Simulation summary

At the r²SCAN+rVV10, against HSE06's band edges level, C_N in ordered Ga0.25Al0.75N in Pmn21 shows a defect's acceptor level, above the valence-band top of 1.80 eV, a defect's deepest level, from the nearer band edge of 1.80 eV, a peak energy of the acceptor's emission of 2.54 eV and a defect's classical barrier to capture of 2.46 eV. According to a hydrogen-like model (on r²SCAN+rVV10's band mass), H_i in ordered AlSb0.5As0.5 in Pmm2 (remark: a hydrogen-like estimate) has a defect's acceptor level, above the valence-band top of 0.03 eV and a defect's deepest level, from the nearer band edge of 0.03 eV. According to a hydrogen-like model (on r²SCAN's band mass), Ca_La in LiLa2CuO2Te2 in P-4m2 (remark: a hydrogen-like estimate) has a defect's acceptor level, above the valence-band top of 0.04 eV and a defect's deepest level, from the nearer band edge of 0.04 eV. According to r²SCAN, against HSE06's band edges, K_Sr in K2NiF4-type strontium orthostannate in I4/mmm has a defect's acceptor level, above the valence-band top of 1.10 eV and a defect's deepest level, from the nearer band edge of 1.10 eV.